Computed values

reaction Hf(NH2)CpCl2* → Hf(NH2)Cl2* + (Cp)* on Hf/N-terminated HfN(100) by harmonic transition-state theory on r²SCAN+rVV10//rev-vdW-DF2 (remark: the same calculation in rev-vdW-DF2 missed its lab check on barriers; close to its periodic image, so may depend on the cell's size) → log10 of the forward rate constant in s⁻¹ (200 °C) 5.9, log10 of the forward rate constant in s⁻¹ (300 °C) 7.3, log10 of the forward rate constant in s⁻¹ (400 °C) 8.3, log10 of the backward rate constant in s⁻¹ (300 °C, per site at unit coverages) 9.5
dissociation of adsorbed HCOOH into adsorbed CHOH and O on Ir(111) at an EtCp precoverage of 1.9 nm⁻², surface cell area 1.61 nm² by harmonic transition-state theory on RPBE//rev-vdW-DF2 → log10 of the forward rate constant in s⁻¹ (200 °C) -6.8, log10 of the forward rate constant in s⁻¹ (300 °C) -3.8, log10 of the forward rate constant in s⁻¹ (400 °C) -1.7, log10 of the backward rate constant in s⁻¹ (300 °C, per site at unit coverages) 3.9
the reaction AlH2(Cp)* → AlH2* + (Cp)* on Al-terminated NiAl(100) by harmonic transition-state theory on optB88-vdW//rev-vdW-DF2 (remark: the same calculation in rev-vdW-DF2 missed its lab check on barriers; an adsorbate's ring lies on the surface, and has nearly left its metal; the barrier may be far too high, as the top wasn't joined to the reactant; no saddle, as the path falls straight to the products) → log10 of the forward rate constant in s⁻¹ (200 °C) 8.7, log10 of the forward rate constant in s⁻¹ (300 °C) 9.7, log10 of the forward rate constant in s⁻¹ (400 °C) 10.3
the reaction Si2H6* → 2 SiH3* on Ni/Si-terminated NiSi(111) precovered with 1.7 CH2CHCH2 per nm², 1.16 nm² cell by harmonic transition-state theory on optB88-vdW//rev-vdW-DF2 (remark: the same calculation in rev-vdW-DF2 missed its lab check on clean surfaces' barriers; an adsorbed state may be short-lived; it may split as it lands; the saddle has no imaginary mode on a rigid slab; the surface itself rearranges; an earlier saddle may be higher) → log10 of the forward rate constant in s⁻¹ (200 °C) 8.2, log10 of the forward rate constant in s⁻¹ (300 °C) 8.6, log10 of the forward rate constant in s⁻¹ (400 °C) 8.9
elementary step *Si2H6 → *SiH3SiH2 + *H on Si-terminated C54-TiSi2(111) in the presence of 1.7 preadsorbed C6H6 per nm², surface cell area 1.82 nm² by harmonic transition-state theory on RPBE//rev-vdW-DF2 (remark: an adsorbed state may be short-lived; it may split as it lands; the reactant is unbound in this method, so this means little) → log10 of the forward rate constant in s⁻¹ (200 °C) 12.2, log10 of the forward rate constant in s⁻¹ (300 °C) 12.3, log10 of the forward rate constant in s⁻¹ (400 °C) 12.4
N2H4* + Br* → NH2NH* + HBr* on the Mo/N-terminated β-Mo2N(001) surface by harmonic transition-state theory on r²SCAN+rVV10//rev-vdW-DF2 (remark: the same calculation in rev-vdW-DF2 missed its lab check on barriers; a lower minimum lies just before the saddle; no saddle, and the path may rise further) → log10 of the forward rate constant in s⁻¹ (200 °C, per site at unit coverages) -4.7, log10 of the forward rate constant in s⁻¹ (300 °C, per site at unit coverages) -1.5, log10 of the forward rate constant in s⁻¹ (400 °C, per site at unit coverages) 0.9
dissociation of adsorbed SiH2I2 into SiH2I* and I* on the Co/Si-terminated (100) surface of CoSi at an EtCp precoverage of 1.9 nm⁻², surface cell area 1.56 nm² by harmonic transition-state theory on rev-vdW-DF2 (remark: this method missed its lab check on clean surfaces' barriers; it may split as it lands; the barrier may be too low, as DFT didn't follow the whole path) → log10 of the forward rate constant in s⁻¹ (200 °C) 5.0, log10 of the forward rate constant in s⁻¹ (300 °C) 6.4, log10 of the forward rate constant in s⁻¹ (400 °C) 7.4
step HCHO* → CH2* + O* on p-cymene-precovered Ru(0001) (0.6 p-cymene/nm²), 1.59 nm² cell, cymene: p-cymene by harmonic transition-state theory on rev-vdW-DF2 (remark: this method missed its lab check on clean surfaces' barriers) → log10 of the forward rate constant in s⁻¹ (200 °C) 3.9, log10 of the forward rate constant in s⁻¹ (300 °C) 5.6, log10 of the forward rate constant in s⁻¹ (400 °C) 6.8, log10 of the backward rate constant in s⁻¹ (300 °C, per site at unit coverages) -5.0
surface reaction Si3H8_ad → SiH3SiH2SiH2_ad + H_ad on Si-terminated Mo3Si(110) in the presence of 7.4 coadsorbed Br per nm², surface cell area 1.35 nm² by harmonic transition-state theory on r²SCAN+rVV10//rev-vdW-DF2 (remark: the same calculation in rev-vdW-DF2 missed its lab check on clean surfaces' barriers; it may split as it lands; the layer rearranges into a higher form than its reference, and a lower one may exist; only an estimate, as no saddle converged) → log10 of the forward rate constant in s⁻¹ (200 °C) -0.5, log10 of the forward rate constant in s⁻¹ (300 °C) 1.5, log10 of the forward rate constant in s⁻¹ (400 °C) 2.9
reaction N2* → 2 N* on Mo/Si-terminated tetragonal MoSi2(110) by harmonic transition-state theory on rev-vdW-DF2 (remark: this method missed its lab check on barriers) → log10 of the forward rate constant in s⁻¹ (200 °C) 0.1, log10 of the forward rate constant in s⁻¹ (300 °C) 2.1, log10 of the forward rate constant in s⁻¹ (400 °C) 3.5, log10 of the backward rate constant in s⁻¹ (300 °C, per site at unit coverages) -12.2, log10 of the reaction probability per collision from the gas (300 °C) -4.8
Co(CO)3(NO)(a) → Co(CO)3(a) + NO(a) on Si-terminated CoSi2(111) with 5.4 adsorbed CH3 per nm², surface cell area 1.12 nm² by harmonic transition-state theory on RPBE//rev-vdW-DF2 (remark: the surface itself rearranges; may be too fast, as any rise to the separated fragments isn't counted; the reactant is unbound in this method, so this means little) → log10 of the forward rate constant in s⁻¹ (200 °C) 8.2, log10 of the forward rate constant in s⁻¹ (300 °C) 9.0, log10 of the forward rate constant in s⁻¹ (400 °C) 9.6
CH3OH(ads) → CH3O(ads) + H(ads) on MeCp-covered Rh(211) (1.7 MeCp/nm²), surface cell area 1.78 nm² by harmonic transition-state theory on RPBE//rev-vdW-DF2 (remark: the layer has a lower arrangement that the search missed) → log10 of the forward rate constant in s⁻¹ (200 °C) 7.2, log10 of the forward rate constant in s⁻¹ (300 °C) 8.2, log10 of the forward rate constant in s⁻¹ (400 °C) 8.9, log10 of the backward rate constant in s⁻¹ (300 °C, per site at unit coverages) 3.8